DFT results

| Crystal | Case | Method | Remark | Vacancy-mediated migration barrier of substitutional Hf on Rh sites along [-101], as an Hf–vacancy pair [eV] | Vacancy-mediated migration barrier of substitutional Hf on Rh sites along [1-21], as an Hf–vacancy pair [eV] |
|---|---|---|---|---|---|
| Hf diffusion along the coincidence interface of Rh(111) with Ti-terminated TiN(111) | matched at 16:13 surface cells, rotated by 13.9°, TiN strained by -0.4% and -0.4% | DFT (PBEsol) | the same calculation in r2SCAN missed its lab check; an idealized interface; metastable, as the host can rebuild around the defect | 1.97 | 1.97 |